1. trigonal PbNb₂O₆(0001) surface in P3̄, No. 147: r2SCAN meta-GGA E_surf 0.31 J/m2
2. orthorhombic Ba₃Ag₄Ga₄(112) surface in Immm, No. 71: r2SCAN meta-GGA E_surf 0.61 J/m2
3. Rh5AgIn4 in P4/m: r2SCAN meta-GGA formation energy -0.40 eV atom⁻¹
4. tetragonal Ti₂Co₂SnSe(112) surface in P4̄m2, No. 115, spin-paired calculation: r2SCAN meta-GGA E_surf 1.82 J/m2
5. orthorhombic Bi₂CuSbSe₅ in Pnma, No. 62: r²SCAN+rVV10 mass per unit volume 6.69 g/cc, cohesive energy 3.12 eV atom⁻¹
6. tetragonal MgZn₂As₂ in I4₁/acd, No. 142: HSE06 hybrid DFT computed direct band gap 1.36 eV
7. monoclinic AgCuSb₂Se₄ in P2₁/c, No. 14: r2SCAN meta-GGA total magnetic moment per atom 0.00 μB per atom
8. Cu(NH2)2 in C2/m: r²SCAN+rVV10 mass per unit volume 2.87 g/cc, E_hull (compound itself excluded from the hull) 184 meV/atom, cohesive energy 3.38 eV atom⁻¹